Simulation summary

TaPt2S4Se2 (P-3m1) / PET-OMat-S (machine-learned potential) (remark: doubtful: it includes the strain energy of another functional's geometry) / ΔH_f: -0.54 eV atom⁻¹
Ga₂PAs (P4̄m2, tetragonal) / r2SCAN / lowest Γ-point phonon frequency excluding acoustic modes (imaginary reported as negative): 75.31 1/cm
CoNiSi4 (P4/mmm), -4.5% biaxial strain in the (001) plane / GFN1-xTB (tight binding) / average volume per atom: 14.2 Å3/atom
SnCaO₂, 2D sheet / PBE / calculated E_g^dir: 1.956 eV
Al4Se3S (P3m1), on the lattice of Ga4Se3S / rev-vdW-DF2 / calculated band-gap energy: 1.02 eV
CdZnHg₃SeTe₄ (Cm, monoclinic) / HSE06 / calculated band-gap energy: 0.37 eV
GaScN2 (P4/mmm) / PET-MAD-S 1.6 (machine-learned potential) (remark: without LO-TO splitting) / highest optical phonon frequency at Γ: 575 1/cm
MnFeCr4S8 (F-43m), -2% uniaxial strain along [110] / SevenNet-0 (machine-learned potential) (remark: not the ground state) / ΔE vs. the undeformed cell: 1.446 meV/atom / uniaxial tensile stress (negative in compression): -1.278 GPa
WZ aluminium arsenide, on the lattice of GaAs / GFN1-xTB (tight binding) / G_VRH: 25.83 GPa / Young's modulus E in the Hill approximation: 61.87 GPa / elastic constant C11: 71.04 GPa / elastic constant C12: 19.40 GPa / elastic constant C13: 9.87 GPa / elastic constant C33: 87.04 GPa; vs measured: unstrained AlAs (F-43m): shear modulus 42.4 GPa, Young's modulus 116 GPa
MgAgAs-type NiLuSb, +3.6% biaxial strain in the (111) plane, other dimensions held / PBEsol (remark: without LO-TO splitting) / highest optical phonon frequency at Γ: 184 1/cm
Fe2CoNi (P-6m2) / SevenNet-0 (machine-learned potential) / average volume per atom: 11.3 Å3/atom
Sn₃Ga (Fm3̄m, cubic) / r2SCAN / ΔH_f: 0.26 eV atom⁻¹
Sn₄SeSTe₂ (P2/m, monoclinic) / PBEsol / Sn-site bond length averaged over the 6 nearest neighbours: 3.035 Å
AlGaP₂ (Cm, monoclinic) / GFN1-xTB (tight binding) / average volume per atom: 21.9 Å3/atom
WSSe, 2D sheet, -0.75% biaxial strain in its plane / PBE / ΔE vs. the undeformed cell: 1.761 meV/atom / mean normal membrane stress (tension positive): -1.233 N/m
TiCrN₂ (P4/mmm, tetragonal), +3.6% uniaxial strain along [001] / PBE / calculated band-gap energy: 0.00 eV